Simulation summary

We ran HSE06 with independent particles, at 589 nm on scheelite ScVO4 (wavelength: 589) and found that its HSE06 refractive index at 589 nm (for photon energies below the direct gap) is 2.33 and its refractive-index anisotropy Δn at 589 nm from the HSE06 electronic structure (when below the direct energy gap) is 0.188. We ran HSE06 with independent particles, at 589 nm on CsBPO4F in P213 (wavelength: 589) and found that its HSE06 refractive index at 589 nm (for photon energies below the direct gap) is 1.56 and its refractive-index anisotropy Δn at 589 nm from the HSE06 electronic structure (when below the direct energy gap) is 0.000.